Q: What does EAM (force field) give for Co$_3$Cu$_2$(001) surface in Immm (d$_{slab}$ = 18.2 Å)?
A: The surface energy per unit area is 2.28 J/m².

Task: estimate the PBEsol result for MoSi(001) surface in P2$_1$3 (d$_{slab}$ = 4.8 Å).
Answer: surface energy per unit area 2.33 J/m²

Task: estimate the PBE result for HfSn$_2$(0001) surface in P6$_2$22 (d$_{slab}$ = 5.1 Å) (remark: doubtful: it includes the strain energy of another functional's geometry).
Answer: surface energy per unit area 1.04 J/m²

Q: What does PBE+D3(BJ) give for the (110) surface of CuTlSe2 in I-42d (6.2 Å film) (remark: doubtful: it includes the strain energy of another functional's geometry)?
A: The surface energy per unit area is 0.50 J/m².

Task: estimate the PET-OMat-S (machine-learned potential) result for InGaS$_3$(11$\bar{2}$0) surface in R3c (d$_{slab}$ = 12.7 Å) (remark: doubtful: the cells may differ in a second way, such as a distortion that only some of them made, so their differences needn't come from the stated change).
Answer: surface energy per unit area -0.08 J/m²

Task: estimate the PET-OMat-S (machine-learned potential) result for BeSiP$_2$(11$\bar{2}$0) surface in R3m (d$_{slab}$ = 5.4 Å).
Answer: surface energy per unit area 0.97 J/m²

Q: What does optB88-vdW give for WTiO$_4$(010) surface in Cmmm (d$_{slab}$ = 6.9 Å)?
A: The surface energy per unit area is 1.09 J/m².

Q: What does SevenNet-l3i5 (machine-learned potential) give for Co$_2$NiSi$_6$(100) surface in I4/mmm (d$_{slab}$ = 7.5 Å) (remark: doubtful: the cell's symmetry or starting geometry may have kept it from a lower structure)?
A: The surface energy per unit area is 1.49 J/m².

Task: estimate the PW91 result for TaW$_2$(001) surface in Fmmm (d$_{slab}$ = 13.5 Å) (remark: doubtful: it includes the strain energy of another functional's geometry).
Answer: surface energy per unit area 3.07 J/m²

Task: estimate the PBE result for TiS(11$\bar{2}$0) surface in P$\bar{6}$m2 (d$_{slab}$ = 11.4 Å).
Answer: surface energy per unit area 1.65 J/m²

Q: What does PBEsol give for Ni$_2$Si(100) surface in Pnma (d$_{slab}$ = 7.4 Å)?
A: The surface energy per unit area is 2.14 J/m².

Task: estimate the Buckingham (force field) result for the (001) surface of rutile TiO2 in P42/mnm (14.6 Å film).
Answer: surface energy per unit area 2.41 J/m²
In experiments on TiO2 (rutile, P42/mnm), the mean surface energy is 2.2 J/m² (anhydrous surface).

Task: estimate the PBEsol result for MnP-type PtSi(010) surface (d$_{slab}$ = 9.0 Å).
Answer: surface energy per unit area 1.70 J/m²

Task: estimate the PBEsol result for Ru$_5$Pt(010) surface in Pmmn (d$_{slab}$ = 12.9 Å).
Answer: surface energy per unit area 3.34 J/m²

Task: estimate the PBEsol result for the (100) surface of W3Ge2Si4 in Fmm2 (6.9 Å film).
Answer: surface energy per unit area 2.31 J/m²

Task: estimate the PBE result for Fe$_2$SeTe(11$\bar{2}$0) surface in P$\bar{6}$m2 (d$_{slab}$ = 6.0 Å).
Answer: surface energy per unit area 0.55 J/m²